{"formula": "Y2Pd2In", "sg": "P4/mbm", "case": "(100) surface, 3.8 Å film", "xc": "HISS", "remark": "doubtful", "electronic DOS in a window of about ±0.2 eV centered on the Fermi energy [states/eV per atom]": 0.653}
{"formula": "potassium phosphide (KP)", "sg": "P212121, #19", "case": "(100) surface plane, 12.0 Å film", "xc": "PBEsol", "specific surface energy [J m-2]": 0.45}
{"formula": "Al4SeS3Cl4", "sg": "P3m1", "xc": "rev-vdW-DF2", "bulk modulus B [GPa]": 26}
{"formula": "Ru-Zn-Al compound Ru2ZnAl3", "sg": "P4/mmm, #123", "case": "(101) surface plane, 8.7 Å film", "xc": "r²SCAN", "workfunction [eV]": 3.93}